clean In2O3(111) slab with the bixbyite structure, ligand transfer O* + BBr3 → O-BBr2* + Br*, which hands Br to a top In atom (originally bonded to 5 O), 1.78 nm^2 surface supercell; r2SCAN+rVV10 (remark: the saddle covers only a later part of the step); bromine-indium distance in the transition-state geometry, for the bond that forms 4.67 Å; boron-oxygen distance in the transition-state geometry, for the bond that forms 1.35 Å; r(B-Br) at the TS, bond broken 2.76 Å; lower bound on the magnitude of the transition-state imaginary frequency 81 cm^-1